DFT results

At the LDA level, TiVP2 (Imm2) (+2.4% biaxial strain in the (010) plane, other dimensions held) (remark: doubtful: the smearing may have much effect on the result) shows a density of states within about 0.2 eV of the Fermi energy of 0.959 states/eV per atom, an average vF of 1.787 10⁵ m/s and a maximum local spin moment of 0.000 μB.

According to PBE+U, Mg2FeNb2O8 (C2/c) has a lattice constant a of 19.31 Å, a b-axis lattice constant of 6.045 Å, a cell parameter along the c axis of 5.201 Å and an angle between the a and c axes of the conventional cell of 91.10 deg.

According to PBE, Hf₃GeO₈ (Pmm2) has an electron effective mass m* of 0.46 m_0.

At the LDA level, Ta₅MoC₆ (C2/m) shows a mean atomic volume of 11 Å^3/atom.